Computed values

crystal & space group & case & method & ¹⁴N isotropic hyperfine coupling constant [MHz] & axial part b of the ¹⁴N hyperfine interaction (A∥ = a$_{iso}$ + 2b) [MHz] & ¹⁴N quadrupole coupling constant e²qQ/h [MHz] & asymmetry parameter η & Voronoi spin population of the atom [electrons] & site-projected net spin of s character (PAW sphere) [electrons] \\
\hline
wurtzite AlN & P63mc & C on N's site next to Ga on Al's site, charge 0, spin 1/2, about C1 symmetry, nucleus: N with 4 Al at 1.89 to 1.92 Å, 3.01 Å from the atom with the most spin & HSE06 & 6.90 & 3.18 & 0.32 & 0.45 & 0.058 & 0.003 \\